We ran r2SCAN on Re2AuGa (space group P4/mmm) and found that its volumetric mass density is 17.76 g cm⁻³, its average nearest-neighbor distance is 2.643 angstrom, its length of lattice vector a is 3.006 angstrom, its c lattice constant is 6.615 angstrom and its avg. NN distance at the Au site (14 neighbors) is 2.934 angstrom.